r2SCAN with semicore states predicts that an O atom (bonded to 1 Ga and 3 Zn at 1.88 to 2.03 Å) in amorphous InGaZnO4 quenched at 270 K/ps (pristine, quenched model 6) (remark: such values missed their lab check; a learned potential made the glass) has a quadrupole coupling C_Q of ¹⁷O of 2.18 MHz.
HSE06-D3(BJ)//r2SCAN+rVV10 predicts that MoO2Cl2 adsorbed on a full inhibitor layer of (dimethylamino)trimethylsilane (bound by SiMe3(NMe2) + H* → SiC3H9* + C2H7N; 2.5 per nm²) on OH-terminated α-cristobalite SiO2(101) (single silanols, 4.9 OH/nm²) (1.63 nm² periodic slab model) (remark: not checked against measurements) has a molecular adsorption energy (negative if bound) of -0.54 eV.